Computed values

r2SCAN gives Mg_Zn in ZnCoBa₂N (space group No. 123) (1 in 6) an electronic density of states near the Fermi level (within about 0.4 eV) of 0.595 states/eV per atom.
optB88-vdW gives the (110) Pd₇V₅ surface (space group No. 12) (10.3 Å film) a work function Φ of 4.75 eV.
PBEsol predicts that Pbᵢ× in PbPoMnO₆ (space group No. 149) (27-atom cell, from the pure elements) (remark: doubtful: the cell isn't fully relaxed) has a formation energy of -0.62 eV.
PET-MAD-S 1.6 (machine-learned potential) predicts that the (010) Pt₂Ru₅ surface (space group No. 71) (7.6 Å film) has a surface energy of 2.80 J m-2.
BEEF-vdW gives Au_Bi in α-FeBiO₃ (1 in 8) (remark: doubtful: it includes the strain energy of another functional's geometry) a substitution energy of 4.09 eV.
SevenNet-0 (machine-learned potential) gives Pt₅Fe (space group No. 189) (remark: without LO-TO splitting) a highest optical phonon frequency at Γ of 144 cm⁻¹.
HISS predicts that CuCoMo₂Nb₂Ti₂ (space group No. 115) (remark: doubtful: it includes the strain energy of another functional's geometry) has an enthalpy of mixing ΔH_mix from the F-43m end members TiNbMoCo and TiNbMoCu of -94.26 meV per atom.
PBEsol predicts that the (100) Ni₅Pd₇ surface (space group No. 12) (10.9 Å film) has an electronic density of states near the Fermi level (within about 0.2 eV) of 1.601 states/eV per atom, a spin polarization P close to the Fermi level of -68.85 % and a maximum site-projected spin moment of 0.890 μB.
PBEsol predicts that the (010) NaO surface (space group No. 71) (12.1 Å film) has an ionization potential of 3.73 eV.
LDA predicts that a neutral Sb vacancy (site 5 of 5) in InGa5AsSb5 (space group P3m1) (36-atom cell, from the pure elements) (remark: doubtful: it includes the strain energy of another functional's geometry) has a formation energy of 1.80 eV.
AM05 predicts that Ni₄CoFe₂ (space group No. 160) has an electronic density of states near the Fermi level (within about 0.4 eV) of 1.274 states/eV per atom, a spin polarization P close to the Fermi level of -45.62 % and a maximum site-projected spin moment of 2.383 μB.
PBEsol predicts that the (10-11) surface of Co3Ni2 (space group R-3m) (6.3 Å film) has an average nearest-neighbour interatomic distance of 2.377 Å, a slab thickness between the outermost nuclei of 5.666 Å and a closest atom–atom distance of 2.361 Å.